Simulation summary

CaSn2S3 (I4/mmm)
functional: HSE06 hybrid DFT
formation energy: -1.0 eV per atom

AsOF (P-1), at 8 GPa
functional: DD-RSH-CAM
computed band gap: 6.1 eV